Relaxed structures from a DFT study of one Cd atom on free-standing pristine monolayer 1T-HfS2

They can include metastable forms and reference structures, such as a clean host or a free molecule. Learned potentials proposed many of the starting structures, and made any amorphous part.

A slab (CdHf16S32), relaxed in r2SCAN+rVV10:
49
Lattice="14.5334 0 0 -7.2667 12.5863 0 0 0 17" pbc="T T F"
S 0.923 2.631 5.805
S 4.537 2.621 5.826
S 8.176 2.62 5.826
S 11.791 2.631 5.805
S -0.91 5.771 5.818
S 2.727 5.767 5.821
S 6.356 5.773 5.826
S 9.987 5.768 5.819
S -2.725 8.915 5.819
S 0.906 8.915 5.819
S 4.54 8.897 5.806
S 8.173 8.898 5.806
S -4.528 12.071 5.806
S -0.909 12.065 5.82
S 2.708 12.07 5.806
S 6.356 12.061 5.776
Hf -0.91 1.578 7.202
Hf 4.537 11.014 7.203
Hf 8.173 11.01 7.202
Hf 2.716 1.57 7.272
Hf 6.357 1.577 7.257
Hf 9.994 1.57 7.271
Hf 0.906 4.723 7.252
Hf 4.54 4.717 7.258
Hf 8.171 4.721 7.256
Hf 11.805 4.719 7.252
Hf -4.544 7.869 7.252
Hf -0.912 7.867 7.257
Hf 2.724 7.869 7.253
Hf 6.355 7.871 7.273
Hf -2.729 11.016 7.253
Hf 0.905 11.012 7.254
S 0.882 0.511 8.67
S 4.539 0.521 8.695
S 8.175 0.522 8.696
S 11.831 0.511 8.671
S -0.91 3.654 8.676
S 2.72 3.672 8.696
S 6.358 3.671 8.697
S 9.993 3.672 8.695
S -2.728 6.817 8.689
S 0.907 6.817 8.69
S 4.538 6.821 8.697
S 8.176 6.82 8.695
S -4.558 9.973 8.677
S -0.91 9.965 8.691
S 2.739 9.973 8.678
S 6.358 9.992 8.672
Cd 6.354 12.067 11.224

A slab (CdHf16S32), relaxed in r2SCAN+rVV10:
49
Lattice="14.5334 0 0 -7.2667 12.5863 0 0 0 17" pbc="T T F"
S 0.921 2.63 5.638
S 11.793 2.631 5.637
S 6.357 12.046 5.639
S 4.542 2.624 5.665
S 8.169 2.625 5.664
S -0.911 5.778 5.658
S 2.726 5.771 5.663
S 6.356 5.77 5.674
S 9.986 5.772 5.664
S -2.728 8.917 5.668
S 0.906 8.916 5.665
S 4.54 8.913 5.664
S 8.173 8.914 5.667
S -4.538 12.059 5.662
S -0.912 12.063 5.667
S 2.716 12.059 5.658
Hf 13.623 1.573 7.02
Hf 2.723 1.571 7.097
Hf 6.356 1.576 7.102
Hf 9.99 1.571 7.093
Hf -2.724 4.722 7.093
Hf 0.903 4.721 7.094
Hf 4.538 4.721 7.107
Hf 8.175 4.719 7.106
Hf -0.91 7.868 7.1
Hf 2.724 7.866 7.1
Hf 6.357 7.87 7.107
Hf 9.988 7.866 7.103
Hf -6.357 11.017 7.098
Hf -2.726 11.012 7.103
Hf 0.906 11.014 7.1
Hf 4.537 11.015 7.095
S 0.887 0.537 8.514
S 4.536 0.527 8.537
S 8.178 0.527 8.534
S 11.824 0.536 8.511
S -0.911 3.652 8.51
S 2.716 3.669 8.535
S 6.357 3.67 8.541
S 9.996 3.668 8.533
S -2.725 6.813 8.535
S 0.905 6.814 8.534
S 4.536 6.82 8.542
S 8.175 6.819 8.542
S -4.547 9.968 8.538
S -0.909 9.965 8.539
S 2.726 9.968 8.534
S 6.355 9.972 8.536
Cd -0.905 1.58 11.363

A slab (CdHf16S32), relaxed in r2SCAN+rVV10:
49
Lattice="14.5334 0 0 -7.2667 12.5863 0 0 0 17" pbc="T T F"
S 8.133 2.643 5.827
S 11.772 2.643 5.827
S 0.854 2.654 5.806
S 4.518 2.654 5.806
S -0.951 5.79 5.821
S 2.686 5.793 5.819
S 6.322 5.789 5.82
S 9.953 5.794 5.827
S -2.764 8.92 5.806
S 0.87 8.938 5.819
S 4.501 8.937 5.819
S 8.136 8.92 5.806
S -4.581 12.084 5.776
S -0.932 12.093 5.806
S 2.686 12.088 5.821
S 6.304 12.093 5.806
Hf 2.686 1.599 7.202
Hf -2.761 11.034 7.202
Hf 8.134 11.034 7.202
Hf 6.314 1.593 7.271
Hf 9.953 1.598 7.259
Hf 13.592 1.593 7.272
Hf 0.87 4.742 7.252
Hf 4.503 4.742 7.252
Hf 8.138 4.741 7.258
Hf 11.767 4.741 7.259
Hf -0.948 7.889 7.253
Hf 2.685 7.889 7.255
Hf 6.319 7.889 7.253
Hf 9.952 7.895 7.271
Hf 0.869 11.036 7.253
Hf 4.503 11.036 7.252
S 0.893 0.533 8.671
S 4.478 0.533 8.67
S 8.134 0.544 8.696
S 11.771 0.543 8.696
S -0.943 3.694 8.696
S 2.686 3.676 8.677
S 6.315 3.694 8.695
S 9.952 3.694 8.699
S -2.762 6.843 8.696
S 0.868 6.84 8.69
S 4.503 6.84 8.69
S 8.133 6.843 8.695
S -4.581 10.015 8.67
S -0.963 9.995 8.678
S 2.686 9.987 8.69
S 6.334 9.995 8.677
Cd -4.576 12.082 11.224
